{"formula": "Al₅NAs₂PSb", "sg": "No. 8", "xc": "SevenNet-l3i5 (machine-learned potential)", "compression modulus [GPa]": 71}
{"formula": "NiPtCu₂", "sg": "No. 47", "xc": "PBEsol", "compression modulus [GPa]": 208}
{"formula": "HgZn₂O₃", "sg": "No. 166", "xc": "PBEsol", "compression modulus [GPa]": 140}
{"formula": "AlGaMn", "sg": "No. 131", "xc": "HSE06", "remark": "doubtful", "compression modulus [GPa]": 60}
{"formula": "half-Heusler RhTiSb", "xc": "PBEsol", "compression modulus [GPa]": 157}
{"formula": "TiSiC₂", "sg": "No. 186", "xc": "PET-OMAD-S (machine-learned potential)", "compression modulus [GPa]": 181}
{"formula": "GaAl₃AsBi₃", "sg": "No. 156", "xc": "MACE-MPA-0 (machine-learned potential)", "compression modulus [GPa]": 47}
{"formula": "HgAg₂SiSeTe₃", "sg": "No. 8", "xc": "LDA", "compression modulus [GPa]": 49}
{"formula": "La2PtRhP2", "sg": "P-6m2", "xc": "SevenNet-l3i5 (machine-learned potential)", "compression modulus [GPa]": 113}
{"formula": "ZnAl₂Mo₃V₆", "sg": "No. 71", "xc": "MACE-MPA-0 (machine-learned potential)", "compression modulus [GPa]": 182}
{"formula": "Sn₄Mn", "sg": "No. 69", "xc": "PET-OMat-S (machine-learned potential)", "compression modulus [GPa]": 28}
{"formula": "Al₂Ga₂P₃Sb", "sg": "No. 160", "xc": "MACE-MPA-0 (machine-learned potential)", "compression modulus [GPa]": 74}
{"formula": "CuYSe₂", "sg": "No. 12", "xc": "PET-OMAD-S (machine-learned potential)", "compression modulus [GPa]": 54}
{"formula": "Al₂RhRu₂Ti", "sg": "No. 99", "xc": "PBEsol", "compression modulus [GPa]": 221}
{"formula": "NbSc₃O", "sg": "No. 221", "xc": "PBEsol", "compression modulus [GPa]": 113}
{"formula": "TaYN₂", "sg": "No. 194", "xc": "PBEsol", "compression modulus [GPa]": 264}
{"formula": "Sc₂NiS₄", "sg": "No. 12", "xc": "rVV10", "remark": "not the ground state", "compression modulus [GPa]": 49}
{"formula": "BiSrRbBr₆", "sg": "No. 149", "xc": "HSE06", "compression modulus [GPa]": 10}
{"formula": "Al₂Cu₄TiHf", "sg": "No. 187", "xc": "PET-OMat-S (machine-learned potential)", "compression modulus [GPa]": 130}
{"formula": "Cu₂PdLa", "sg": "No. 160", "xc": "PET-OMat-S (machine-learned potential)", "compression modulus [GPa]": 78}
{"formula": "PdHfGeSi", "sg": "No. 31", "xc": "PBEsol", "compression modulus [GPa]": 136}
{"formula": "AlIn₂Ca₃", "sg": "No. 65", "xc": "PBEsol", "compression modulus [GPa]": 39}
{"formula": "CdZnBe₂Te₄", "sg": "No. 6", "xc": "optPBE-vdW", "compression modulus [GPa]": 45}
{"formula": "Sn₂PbSrO₆", "sg": "No. 146", "xc": "MACE-MPA-0 (machine-learned potential)", "compression modulus [GPa]": 92}